formula; symmetry; system; theory; result
C2GeSi8Sn5; I-42m; -; DFT (r2SCAN); atomic volume 21.6 A^3/atom
LaY6LuSi8; Cm; -; rev-vdW-DF2; near-Fermi-level density of states (DOS, window half-width ≈ 0.4 eV) 0.605 states/eV per atom
(100) MoNiSi surface; Pnma; 11.9 Å thick film; hybrid DFT (HSE06); theoretical E_gap 0.00 eV
(010) B2MoNi surface; P21/m; 9.1 Å thick film; hybrid DFT (HSE06); near-Fermi-level density of states (DOS, window half-width ≈ 0.2 eV) 0.207 states/eV per atom
CaB4O7; Pmn21; -; hybrid DFT (HSE06); "theoretical maximum gap around the Fermi energy 8.543 eV; theoretical electronic gap between occupied and empty levels 8.543 eV"
Sc2GeTe; P63/mmc; (11-20) surface, 4.0 Å film; MS-PBEl; IP 4.82 eV
infinite-layer CaCuO2; -; -; PBEsol+DMFT; "maximum long-time d-shell magnetic moment in the paramagnetic phase 0.225 Bohr magnetons; largest instantaneous d-shell magnetic moment 0.790 Bohr magnetons"
Ni2Au3CuSn6; P-31m; -; DFT-PBEsol; near-Fermi-level density of states (DOS, window half-width ≈ 0.4 eV) 0.409 states/eV per atom